{"compound": "monoclinic hafnia", "space_group": "P21/c, no. 14", "system": "Na substitutional on Hf (Na_Hf), charge -3", "method": "HSE06 hybrid DFT", "distance from Na to O (the 4th to 5th nearest O) [Å]": 2.33, "stretching force constant between Na and O (the 4th to 5th nearest O) [eV/Å²]": 0.8, "distance from Na to O (the 6th nearest O) [Å]": 2.37, "stretching force constant between Na and O (the 6th nearest O) [eV/Å²]": 0.6, "distance from Na to O (the 7th nearest O) [Å]": 2.43, "stretching force constant between Na and O (the 7th nearest O) [eV/Å²]": 0.1}
{"compound": "rock-salt magnesium oxide", "system": "Na substitutional on Mg (Na_Mg), charge -1", "method": "DFT (PBEsol)", "distance from Na to O (the 6 nearest O) [Å]": 2.21, "stretching force constant between Na and O (the 6 nearest O) [eV/Å²]": 2.5}